HSE06 on r²SCAN geometries run on amorphous In-Ga-Zn oxide (In:Ga:Zn = 4:2:3), O atom (neighbours Ga at 1.83 Å (which has 3 O), In at 2.11 Å (6 O), In at 2.14 Å (4 O); 2.7 Å from the defect) at an O vacancy holding one H (charge 0; as H on metal; the missing O was bonded to 1 In, 1 Ga and 2 Zn; nearest metals In at 1.7 Å, In at 2.2 Å, In at 2.3 Å, Zn at 2.9 Å and Ga at 3.4 Å) (remark: a learned potential made the glass; this form is never the stable one in HSE06) finished: s-orbital spin population in the atom's PAW sphere = 0.004 electrons, p-orbital spin population in the atom's PAW sphere = 0.036 electrons
HSE06 (partly with r²SCAN force constants) + T-matrix and Boltzmann transport run on zinc blende BN, silicon replacing nitrogen, -1 charge state, excluding phonon scattering by free carriers (remark: the same calculation in r2SCAN missed its lab check on dopants that give free carriers; the defect's scattering is probably a little low) finished: critical defect concentration for a 10% drop in κ_L at room temperature = 7.8e+18 cm^-3, critical defect concentration for a 50% drop in κ_L at room temperature = 1.6e+20 cm^-3
LAK on r²SCAN geometries run on amorphous phase of In-Ga-Zn-O with 2:2:1 cation stoichiometry, In atom (bonded to 4 O at 2.02 to 2.12 Å), defect-free, melt-quenched sample 3 (remark: such values missed their lab check, which had only other elements; a learned potential made the glass) finished: ¹¹⁵In NMR quadrupolar coupling parameter C_Q = 342 MHz
transition-state theory on ωB97M(2)//ωB97M-V run on gas-phase reaction Mo(O)HF2 → MoOF + HF (remark: not checked against measurements; the saddle lies below the separated products; the products need a change of spin) finished: log10 of the high-pressure-limit rate constant in s⁻¹ at 200 °C = -11.5, log10 of the high-pressure-limit rate constant in s⁻¹ at 300 °C = -7.1, log10 of the high-pressure-limit rate constant in s⁻¹ at 400 °C = -4.0
optB88-vdW//rev-vdW-DF2 run on MoO2(ads) → MoO(ads) + O(ads) on tetragonal MoSi2(110) (Mo/Si termination) (remark: the same calculation in rev-vdW-DF2 missed its lab check) finished: E_TS − E_IS, with the adsorbed reactant as initial state = 1.40 eV
HSE06 hybrid DFT run on diamond cubic Si (Fd-3m), B on Si's site next to a vacancy of Si, in its lowest form at each charge (remark: the spin is unsure) finished: lowest of the three principal elastic dipole components, charge -1, Fermi level pinned to the VBM (positive = lattice dilation) = -15.1 eV, middle eigenvalue of the elastic dipole tensor, charge state -1, E_F at the valence band maximum (positive for lattice expansion) = -15.1 eV, P_1 in the -1 charge state for E_F = E_v (elastic dipole principal values ordered P_1 ≥ P_2 ≥ P_3, positive for dilatation of the crystal) = -8.2 eV
scalar-relativistic r²SCAN run on pair of neutral Sc and Mo atoms in vacuum, most stable electronic state found within the spin-unrestricted approach finished: number of unpaired electrons (n_α − n_β) at r = 0.6 Å = 1, number of unpaired electrons (n_α − n_β) at r = 0.7 Å = 1, number of unpaired electrons (n_α − n_β) at r = 0.8 Å = 1, number of unpaired electrons (n_α − n_β) at r = 0.9 Å = 1, number of unpaired electrons (n_α − n_β) at r = 1 Å = 1, number of unpaired electrons (n_α − n_β) at r = 1.1 Å = 1
PBE0-D3(BJ) on r²SCAN+rVV10 geometries run on a-SiOₓ (x = 1.75, Si40O70 model), reaction Si-Si + HF → Si-F + H-Si of one molecule with one Si-Si bond, for cleavage of one 2.29 Å bond chosen for its low TS energy, with attack on Si bound to 3 O and 1 Si, the leaving-group Si joined to 3 O and 1 Si at 100°, 109° and 120° to the cleaved bond (remark: the glass is a bond-switching model) finished: theoretical E_g(Γ) before the molecule arrives = 6.75 eV, theoretical Γ-point band gap of the supercell in the pre-reaction complex = 6.72 eV, theoretical band gap E_g at Γ for the transition structure = 6.69 eV, theoretical HOMO–LUMO gap of the product cell at Γ = 6.71 eV
r2SCAN meta-GGA run on clean, flat fcc Ir(111) surface, (1×1) surface cell finished: relative change of the spacing between the first and second atomic layers on relaxation = -2.2 %
r²SCAN+rVV10 run on p(2×1)-O/Mo(110) (0.5 ML, threefold hollow), Si atom (in C6H15O3Si; bonded to 3 O, and to O of the surface) of reacted Si(OEt)4 (split into C6H15O3Si (on Mo and O) and C2H5O (on Mo)), adsorbed at a surface density of 0.89 × 10¹⁴ per cm² (remark: other products may be lower) finished: shortest Si–O bond length = 1.61 Å, distance from Si to its farthest bonded O neighbor = 1.67 Å, Si–O(surf) bond length = 1.62 Å, height h above the top non-H atom of the adsorbate-free slab = 1.8 Å
LAK on r²SCAN geometries run on reduced-density amorphous InGaZnO4 (ρ = 4.75 g cm⁻³), In atom (bonded to 4 O and 1 H; to 5 O without the defect; 2.07 Å from the defect) at an O vacancy holding two H (charge +2; as one H on metal and a hydroxyl; the missing O was bonded to 1 In, 1 Ga and 1 Zn; nearest metals Ga at 1.8 Å, In at 2.1 Å, Zn at 2.6 Å, Ga at 3.1 Å and Zn at 3.8 Å) (remark: such values missed their lab check, which had only other elements; a learned potential made the glass) finished: ¹¹⁵In NMR quadrupolar coupling parameter C_Q = 175 MHz
HSE06 hybrid DFT run on LiPtGa2 (Fm-3m), r2SCAN structure finished: G/A (ballistic) across (001) = 0.686 ×10¹⁵ S/m², G/A (ballistic) across (110) = 0.678 ×10¹⁵ S/m², G/A (ballistic) across (111) = 0.708 ×10¹⁵ S/m²